r²SCAN+rVV10 predicts that the (11-20) surface of Hf2Sn intermetallic in #194 has a surface energy per unit area of 1.61 J/m².
r²SCAN+rVV10 predicts that lithium tin selenide (Li4SnSe4) in #62 has a formation enthalpy of -1.11 eV per atom.
r2SCAN meta-GGA gives the (103) surface of Sc2RhGa intermetallic in #123 a surface energy per unit area of 1.47 J/m².
r²SCAN, with independent particles predicts that lanthanum tin nitride (La7Sn3N2) in #65 has a 193 nm k value of the film of 1.90 and a 193 nm refractive index (RI) of the film of 1.02.
Slack's formula on r²SCAN's elastic constants predicts that magnesium carbodiimide in #166 has a lattice thermal conductivity at 300 K from the Slack model of 2.5 W m-1 K-1.
r2SCAN meta-GGA predicts that the (111) surface of niobium molybdenum boride (Nb2MoB2) in #127 has a surface energy per unit area of 3.45 J/m².
r²SCAN+DMFT at 600 K, paramagnetic, with an assumed rate for phonons gives post-perovskite CaRhO3 (remark: with mostly assumed scattering) an electrical resistivity at 600 K from dynamical mean-field theory of 338 micro-ohm cm.
HSE06 hybrid DFT predicts that strontium platinum oxide (SrPt3O6) in #65 has a calculated minimum vertical gap between the valence and conduction bands of 0.98 eV.
Boltzmann equation in the hybrid HSE06 predicts that magnesium gallium vanadium oxide (MgGaVO4) in #91 (remark: without scattering by spins) has a κ_ph anisotropy ratio (max/min, 300 K, HSE06-BTE) of 1.04, a lowest directional lattice thermal conductivity at 300 K from the Boltzmann transport equation with HSE06 of 28.41 W m-1 K-1, an orientationally averaged κ_ph at T = 300 K from the BTE with HSE06 force constants of 29.26 W m-1 K-1 and a HSE06 mean lattice thermal conductivity κ_lat at 300 K including boundary scattering in 50 nm grains of 9.2 W m-1 K-1.
r2SCAN meta-GGA gives Zr2AlC MAX phase in #194 a shear modulus G of 98 GPa and a tensile modulus of 236 GPa.
HSE06 hybrid DFT predicts that SrMn2P2 in I4/mmm (temperature: 300) (remark: without scattering by spins) has a κ_ph at 300 K along the most thermally conductive direction, from the BTE at the HSE06 level of 4.23 W m-1 K-1, an average isotopically pure lattice thermal conductivity at 300 K (BTE, HSE06) of 3.49 W m-1 K-1, a lattice thermal conductivity κ_a at 300 K (Boltzmann transport, HSE06 hybrid functional) of 4.23 W m-1 K-1, a HSE06 phonon thermal conductivity in the b direction at 300 K from Boltzmann transport theory of 4.23 W m-1 K-1 and a c-axis κ_l at T = 300 K obtained by solving the BTE at the HSE06 level of 1.99 W m-1 K-1.
r²SCAN+rVV10 predicts that tantalum niobium carbide (TaNb4C4) in #87 has a bulk modulus K of 269 GPa.
r2SCAN meta-GGA gives the (210) surface of Pd2Zn in Pnma a vacuum work function of 4.83 eV.
r2SCAN meta-GGA gives Mn2Fe3Pb intermetallic in #141 a calculated VBM–CBM gap of 0.00 eV.
HSE06 hybrid DFT gives K3Nd(PO4)2 in P21/m (remark: 4f levels left out) a calculated minimum vertical gap between the valence and conduction bands of 6.80 eV.
Meep, on r²SCAN with the gap of HSE06 gives hexagonal barium aluminum oxide in #173 a wire-grid PER at 193 nm of 0.1 dB and a wire-grid polarizer transmittance at 193 nm of 95 %.